monoclinic HfO2 (space group P21/c), Zr on Hf's site next to interstitial Cu, charge +2, spin 1/2, about C1 symmetry, nucleus: O with 1 Cu at 1.90 Å and 3 Hf at 2.14 to 2.20 Å, 1.9 Å from the atom with the most spin, the higher in isotropic coupling's size of 2 such by HSE06 → p-projected spin magnetization within the atom's PAW sphere 0.077 electrons
gas-phase dissociation MnCp(CO)(CNMe)⁺ → Mn(CO)(CNMe) + Cp⁺, CNMe: methyl isocyanide by ωB97M-V//ωB97X-D3(BJ) (remark: not checked against measurements; far from the other functionals; a ground state's spin is unsure) → 0 K dissociation energy 6.49 eV
gaseous Cr(CO)4(PMe3), name: tetracarbonyl(trimethylphosphine)chromium by binary-encounter-Bethe (BEB) theory on Hartree-Fock orbitals with an ωB97M-V threshold (remark: not checked against measurements; its ionization threshold is unsure) → electron-impact TICS at 8 eV 0.126 Å², electron-impact TICS at 10 eV 0.684 Å², electron-impact TICS at 12 eV 1.42 Å², electron-impact TICS at 15 eV 2.75 Å², electron-impact TICS at 20 eV 7.02 Å², electron-impact TICS at 30 eV 15.1 Å²
O vacancy near the SiO2/4H-SiC interface on the polar basal-plane faces, 3.1 Å into the amorphous SiO2 from interface 1, the Si face, (0001), of 4H-SiC against SiO2, total charge 0, reaction: Si-Si + a free H atom → Si• + H-Si, or a bridge of H by LC-ωPBE (remark: one path at one site in one model; the reactants have a lower arrangement; not checked against measurements) → initial-state energy referenced to the neutral site and a free hydrogen atom 0.37 eV
Ta5N6 (tantalum nitride) (space group P63/mcm, #193), magnesium interstitial by RPBE on r2SCAN geometries (remark: not checked against measurements) → solution energy of Mg relative to bulk Mg 0.18 eV
non-crystalline ZrF4, reaction Zr(C2H5)2* + F* + C2H6(g) → Zr(C2H5)3* + HF(g) at a top Zr atom (originally bonded to 6 F), 1.39 nm² cell by HSE06-D3(BJ)//r2SCAN+rVV10 (remark: not checked against measurements; one site of one small amorphous model) → ΔE_rxn for the ligand-uptake step 2.73 eV
CO adsorbed on Mo(321) precovered with 18.9 O per nm², 1.11 nm² cell by optB88-vdW//rev-vdW-DF2 (remark: the same calculation in rev-vdW-DF2 missed its lab check on clean surfaces; the surface itself rearranges; the layer rearranges into a higher form than its reference, and a lower one may exist; an adsorbed state may be short-lived; the layer has a lower arrangement that the search missed; may include a further rebuilding of the surface) → chemisorption or physisorption energy (negative if bound) -1.09 eV, ΔE_ads relative to the clean surface (positive = weaker adsorption) 1.03 eV
indium gallium oxide (amorphous, 1 In per 5 Ga), Ga atom (with a share of the trapped electrons; neighbours O at 1.89, 2.00 and 2.04 Å; nearest metal Ga at 2.83 Å; 1.51 Å from the defect) at an O vacancy (charge 0; the missing O was bonded to 4 Ga; nearest metals Ga at 1.5 Å, Ga at 2.0 Å, Ga at 2.3 Å, Ga at 2.4 Å and Ga at 3.3 Å) by r2SCAN (remark: such values missed their lab check; a learned potential made the glass) → C_Q (e²qQ/h) of ⁷¹Ga 26.6 MHz, η (EFG) 0.76
α-cristobalite SiO2(101) with 4.9 single silanols per nm², reaction O-Mg(C5H5)* + N2H4 → O-Mg(NHNH2)* + CpH (co-reactant's ligand exchange; following O-H* + MgCp2 → O-Mg(C5H5)* + CpH; the grafted Mg is bonded to one O and one OH of the surface), 1.63 nm² cell by HSE06-D3(BJ)//r2SCAN+rVV10 with a ωB97M-V cluster correction (remark: not checked against measurements) → adsorption energy E_ads of the reactant (negative = exothermic) -1.10 eV
3C-SiC, substitutional copper on the silicon site, 3C polytype, charge -2, spin 1/2, about C1 symmetry, nucleus: C with 4 Si at 1.87 to 1.91 Å, 4.76 Å from the atom with the most spin, the higher in isotropic coupling's size of 2 such by DD-PBE0 on HSE06 geometries → isotropic ¹³C hyperfine coupling constant 9.39 MHz, dipolar part of the ¹³C hyperfine interaction, (A∥ − A_iso)/2 1.91 MHz, Voronoi spin population of the atom 0.017 electrons
the reaction CH3C(CH3)NCHCH* → CH3CCH3* + CHCHN* on Al-terminated NiAl(100) by harmonic transition-state theory on optB88-vdW//rev-vdW-DF2 (remark: the same calculation in rev-vdW-DF2 missed its lab check on barriers) → log10 of the forward rate constant in s⁻¹ at 200 °C 6.1, log10 of the forward rate constant in s⁻¹ at 300 °C 7.3, log10 of the forward rate constant in s⁻¹ at 400 °C 8.2, log10 of the reverse rate constant in s⁻¹ at 300 °C, per site at unit coverages -0.4
non-crystalline LaAlO3, reaction Al-O + H2 → Al-H + H-O of one molecule with one Al-O bond, lowest found in a search over such bonds by PBE0-D3(BJ) on r2SCAN+rVV10 geometries (remark: barely checked against measurements; a learned potential made the glass; probably about 0.2 eV too low, to judge by coupled cluster on molecules; the search is unsure in glasses with a metal; the molecule may have easier ways to react; the attacked bond doesn't fully break) → energy of the transition state with respect to the separated reactants (free molecule and glass) 0.82 eV
Nb2N (niobium nitride) (space group P-31m, #162), chlorine interstitial, Cl takes a site of N and pushes that atom out, under 1 bar each of HCl and H2, if no compound forms by RPBE on rescaled r2SCAN geometries (remark: not checked against measurements; the lowest interstitial has a host atom off its site, which may take a high barrier to reach; in the undisturbed crystal it would dissolve less, bind to vacancies more strongly and perhaps move faster) → log10 of the chlorine solubility (atoms per host atom) at 100 °C -74.2, log10 of the chlorine solubility (atoms per host atom) at 400 °C -43.5, log10 of the chlorine solubility (atoms per host atom) at 800 °C -29.2
indium zinc oxide (amorphous, 2 In per 1 Zn), 96 O atoms, defect-free, quenched sample 8 by r2SCAN (remark: not checked against measurements; a learned potential made the glass) → one-sigma scatter of initial-state 1s BE shifts among O atoms 0.36 eV, min. O 1s ΔEB (initial state, vs. mean) -0.88 eV, largest positive deviation of the initial-state O 1s core-electron binding energy (CEBE) from its mean over the atoms 0.82 eV
WC (tungsten carbide) (space group P-6m2, #187), Fe in solid solution, rich limits set by the pure elements or spontaneous vacancies, ignoring other compounds by r2SCAN (remark: this method missed its lab check; this route is in doubt) → equilibrium activation energy for diffusion by the C vacancy mechanism, relative to its most stable site (W-rich limit) 8.11 eV, equilibrium activation energy for diffusion by the C vacancy mechanism, relative to its most stable site (C-rich limit) 9.49 eV
Si(111)–OH, one impact of a neutral 25 eV Ar atom, incident along the normal, aimed at a point 0.1 Å from the highest Si atom, on a line that passes 0.70 Å from H 2.1 Å above the top and 0.18 Å from O 1.7 Å above the top, slab at 0 K, depths below the host's highest atom, negative above it by r2SCAN molecular dynamics (remark: one trajectory, not a mean) → kinetic energy of the projectile at t = 82.7 fs 0.50 eV, kinetic energy of the projectile at t = 123.3 fs 0.39 eV, kinetic energy of the projectile at t = 164 fs 0.37 eV, kinetic energy of the projectile at t = 205.1 fs 0.43 eV, kinetic energy of the projectile at t = 245.4 fs 0.46 eV